DFT results

DD-PBE0 on HSE06 geometries run on B4 ZnO, Cu_Zn–N_O center, charge 0, spin 1, about C1 symmetry, nucleus: Zn with 1 N at 1.96 Å and 3 O at 1.97 to 2.00 Å, 3.16 Å from the atom with the most spin (remark: the isotropic part lacks core polarization) finished: ⁶⁷Zn Fermi contact parameter a = -10.2 MHz, b(⁶⁷Zn) (hyperfine convention A∥ = a + 2b) = 1.09 MHz